Computed values

r²SCAN predicts that amorphous InGaZnO4 with one O atom replaced by N (charge 0, with N bonded to Ga at 1.92 Å, Zn at 1.94 Å, In at 2.20 Å) (remark: a learned potential made the glass) has a Bader charge of that N of -1.19 e.